First-principles data

N12 gives Hf3Si [I4/mmm] an atomic volume of 19 A^3/atom. DFT-r2SCAN predicts that barium strontium lead telluride (Ba2SrPbTe4) [P2/m] has an atomic volume of 40 A^3/atom. Stillinger-Weber (force field) gives Cd2Hg2Se3Te [Pm] a Hill-averaged shear modulus G_H of 22.31 GPa, a Hill Young's modulus E_H of 58.21 GPa, a polycrystalline Poisson's ratio ν (Hill average) of 0.305, a longitudinal wave speed c_L in a polycrystal of 3.361 km/s, a S-wave velocity of the polycrystalline material of 1.782 km/s and a Debye temperature (elastic) of 192.4 K. TM gives TiSi2C3 [P3m1] (-3% [0001] uniaxial strain) a calculated E_g of 1.2 eV.